With DFT-r2SCAN, we obtain for Mn₅Al₆ intermetallic in Immm, No. 71 a rigidity modulus of 75 GPa and a modulus of elasticity of 181 GPa.

Calculations on Mg₁₇Zn₉RuO₂₇ (magnesium zinc ruthenium oxide) in R3m, No. 160 with DFT-r2SCAN yield an incompressibility of 178 GPa.

Calculations on the (131) surface of Zr4GaN2 in Cmcm with DFT-r2SCAN yield a surface energy γ of 1.9 J m-2.

With DFT-r2SCAN, we obtain for a neutral copper-site vacancy (VCu) in KCu₂TaSe₄ (potassium copper tantalum selenide) in Ama2, No. 40 a total magnetic moment difference (cell with one vacancy minus perfect cell) of 0.00 μ_B.

With DFT-r2SCAN, we obtain for CaInIO6 in P-31c a theoretical density of 5.16 g/cc, a ΔE vs. competing phases of -38 meV per atom and a cohesive energy Ec of 4.06 eV/atom.

Calculations on SrCuF₄ (strontium copper fluoride) in I4/mcm, No. 140 with r²SCAN+U+rVV10 yield a highest magnetic moment on any atom of 0.79 μ_B, a net magnetization of 0.00 T and an energy change from FM to the most stable non-FM ordering of -1 meV per magnetic atom.

Calculations on Hf₆Zr₃O (hafnium zirconium oxide) in Cmc2₁, No. 36 with DFT-r2SCAN yield a DFT-r2SCAN adsorption energy of atomic hydrogen of -1.33 eV.

Calculations on the (0001) surface of LaGaBi₂ intermetallic in P6/mmm, No. 191 with r²SCAN+rVV10 yield a surface energy γ of 0.8 J m-2.

With DFT-r2SCAN, we obtain for ScInGaAlO₆ in Pna2₁, No. 33 (non-spin-polarized) an average volume per atom of 11 Å³ per atom.

Calculations on MgNi7B16O32 in C2 with r²SCAN+U yield a highest magnetic moment on any atom of 1.72 μ_B, a net magnetization of 0.05 T and an energy change from FM to the most stable non-FM ordering of -6 meV per magnetic atom.

Calculations on La₂NiRh₂ intermetallic in Cmce, No. 64 with RPBE (remark: −0.22 eV on another face) yield a nitrogen adsorption energy calculated with the RPBE functional of -0.54 eV.

With DFT-r2SCAN, we obtain for Sc3PS2 in Immm an average volume per atom of 18 Å³ per atom.

Calculations on CaLa₄N₄ (calcium lanthanum nitride) in I4/m, No. 87 with DFT-PBEsol yield an average volume per atom of 20 Å³ per atom.

With BEEF-vdW, on RPBE's structures, we obtain for the (100) surface of Ti4Ni2O in Fd-3m a H adsorption energy (BEEF-vdW) of -0.89 eV, a Cl adsorption energy (BEEF-vdW) of -2.75 eV and a BEEF-vdW adsorption energy of H relative to that of Cl of 1.86 eV.

With DFT-PBEsol, we obtain for a neutral gallium-site vacancy (v_Ga) in V₄GaC₃ (vanadium gallium carbide) in P6₃/mmc, No. 194 a total magnetic moment difference (cell with one vacancy minus perfect cell) of 0.00 μ_B.

Calculations on Hf₂TiO₆ (hafnium titanium oxide) in P4₂/mnm, No. 136 with r²SCAN+rVV10 yield an incompressibility of 234 GPa.

With DFT-r2SCAN, we obtain for the (02-21) surface of CaMg₂Ni₉ intermetallic in R-3m, No. 166 (remark: on (02−21), C next to Ca and Ni, O to Ca, Mg and Ni) a r2SCAN dissociative adsorption energy of CO₂ (adjacent fragments) of -2.13 eV.

With DFT-r2SCAN, we obtain for ThFe₅Al₇ intermetallic in Imm2, No. 44 an average volume per atom of 15 Å³ per atom.

With DFT-r2SCAN, we obtain for CaPd₂Cu₃ intermetallic in P6/mmm, No. 191 a theoretical density of 7.72 g/cc, a ΔE vs. competing phases of 9 meV per atom, a cohesive energy Ec of 4.01 eV/atom and a DOS at EF of 0.30 per eV per atom.

With DFT-HSE06, we obtain for Zr₃TiO₈ (zirconium titanium oxide) in I-42m, No. 121 a static dielectric constant κ of 37.

Calculations on the (301) surface of CuAl2-type Ta₂Ni (non-spin-polarized) with DFT-r2SCAN yield a surface energy γ of 3.1 J m-2.

Calculations on the (21-34) surface of Ho3ScO6 in R-3 with DFT-r2SCAN (remark: 4f levels left out) yield an electron affinity χ from a semilocal functional of 0.56 eV and an ionisation energy I at the semilocal level of 5.63 eV.

With r²SCAN+rVV10, we obtain for Sm₂Ga₃Ge (samarium gallium germanide) in Pmm2, No. 25 a rigidity modulus of 65 GPa and a modulus of elasticity of 156 GPa.

Calculations on Li₃Be₂GeBi in P-4m2, No. 115 (non-spin-polarized) with DFT-r2SCAN yield an average volume per atom of 16 Å³ per atom.